DFT results

[r2SCAN+rVV10] erbium gallium silicide Er15Ga2Si14 [Pmma, no. 51]: shear elastic modulus = 71 GPa, elastic modulus = 172 GPa
[r2SCAN] CdZnAsP [P212121]: shear elastic modulus = 38 GPa, elastic modulus = 96 GPa
[r2SCAN] Ba4Bi2Cd2O10(O2) [Cm, no. 8]: shear elastic modulus = 36 GPa, elastic modulus = 95 GPa
[r2SCAN] calcium aluminum oxide CaAl2O4 [Fd-3m, no. 227]: shear elastic modulus = 51 GPa, elastic modulus = 139 GPa
[r2SCAN] actinium aluminum nitride AcAl2N3 [Cmc21, no. 36]: shear elastic modulus = 77 GPa, elastic modulus = 197 GPa
[r2SCAN] Rb7BaHfNb7O24 [R3m, no. 160]: shear elastic modulus = 60 GPa, elastic modulus = 154 GPa
[r2SCAN] ordered YSe0.2S0.8 [I4/m, no. 87]: shear elastic modulus = 46 GPa, elastic modulus = 120 GPa
[r2SCAN] β-GaS: shear elastic modulus = 17 GPa, elastic modulus = 42 GPa
[PBEsol] lutetium tin carbide Lu2SnC [R-3m, no. 166]: shear elastic modulus = 61 GPa, elastic modulus = 149 GPa
[r2SCAN] Sc2ZnB6 [P6/mmm]: shear elastic modulus = 159 GPa, elastic modulus = 373 GPa
[r2SCAN+U] Cs4KBaNi6O12 [P-1]: shear elastic modulus = 18 GPa, elastic modulus = 49 GPa
[r2SCAN+U] Mn7FeO16(NO2) [P1]: shear elastic modulus = 54 GPa, elastic modulus = 144 GPa
[r2SCAN+rVV10] BaCu2SnTe4 [Ama2]: shear elastic modulus = 19 GPa, elastic modulus = 47 GPa
[r2SCAN] TbB3O6 [Pca21, no. 29]: shear elastic modulus = 108 GPa, elastic modulus = 262 GPa
[r2SCAN] Li2BeGeS4 [I-4]: shear elastic modulus = 27 GPa, elastic modulus = 69 GPa
[r2SCAN] NaBiS2 [C2/c]: shear elastic modulus = 21 GPa, elastic modulus = 50 GPa
[r2SCAN+rVV10] sodium copper indium telluride NaCuIn2Te4 [I-42m, no. 121]: shear elastic modulus = 11 GPa, elastic modulus = 31 GPa
[r2SCAN+rVV10] (SF3)(BF4) [R3, no. 146]: shear elastic modulus = 3 GPa, elastic modulus = 8 GPa
[r2SCAN] Pa3Tc2RhSn3 [P-62m]: shear elastic modulus = 50 GPa, elastic modulus = 135 GPa
[r2SCAN+rVV10] ordered CuIn0.5Ga0.5O2 [P-3m1, no. 164]: shear elastic modulus = 47 GPa, elastic modulus = 127 GPa
[PBEsol] Ti-Cr-Tc compound TiCrTc2 [Fm-3m, no. 225]: shear elastic modulus = 120 GPa, elastic modulus = 313 GPa
[r2SCAN+U] MnPdO4 [P2/c]: shear elastic modulus = 117 GPa, elastic modulus = 299 GPa
[r2SCAN+rVV10] molybdenum oxide MoO3 [P31m, no. 157]: shear elastic modulus = 41 GPa, elastic modulus = 109 GPa
[r2SCAN] calcium thorium tantalum oxide CaThTa2O8 [C2, no. 5]: shear elastic modulus = 66 GPa, elastic modulus = 171 GPa
[r2SCAN] scandium oxide Sc8O7 [P-3m1, no. 164]: shear elastic modulus = 97 GPa, elastic modulus = 243 GPa
[r2SCAN] magnesium aluminum titanium nitride MgAl2TiN4 [Pmn21, no. 31]: shear elastic modulus = 88 GPa, elastic modulus = 226 GPa
[r2SCAN+rVV10] CdTiSnS4Cl2 [P3m1]: shear elastic modulus = 19 GPa, elastic modulus = 48 GPa
[r2SCAN] potassium vanadium chloride KVCl6 [C2/c, no. 15]: shear elastic modulus = 6 GPa, elastic modulus = 17 GPa
[r2SCAN] Li-Ni compound LiNi3 [Imm2, no. 44]: shear elastic modulus = 64 GPa, elastic modulus = 168 GPa
[r2SCAN] tantalum sulfide TaS2 [P63/mmc, no. 194]: shear elastic modulus = 25 GPa, elastic modulus = 61 GPa
[r2SCAN] Fe4AlSi3 [Im-3m]: shear elastic modulus = 169 GPa, elastic modulus = 418 GPa
[PBEsol] yttrium aluminum boride Y3AlB [Pm-3m, no. 221]: shear elastic modulus = 38 GPa, elastic modulus = 96 GPa